Calculated properties

compound  symmetry  theory  c33 [GPa]  c44 [GPa]  Hill-averaged Poisson ratio  polycrystalline longitudinal elastic wave velocity v_l [km s⁻¹]  polycrystalline shear wave velocity [km s⁻¹]  Θ_D (elastic) [K]
LiNaSeO4  #82  PBEsol  35.23  12.03  0.352  4.117  1.968  267.4